When MgZn4O5 (I-4) is calculated with r2SCAN (remark: or more), the electrons' least distance to the next band, among the states near their edge is 5.00 eV and the electrons' distance to the next band at their edge is 5.00 eV. When antifluorite Li<sub>2</sub>O is calculated with r2SCAN (remark: or more), the electrons' least distance to the next band, among the states near their edge is 5.00 eV and the electrons' distance to the next band at their edge is 5.00 eV. When Li<sub>4</sub>TeO<sub>5</sub> (I4/m, tetragonal) is calculated with r2SCAN (remark: or more), the electrons' least distance to the next band, among the states near their edge is 5.00 eV and the electrons' distance to the next band at their edge is 5.00 eV.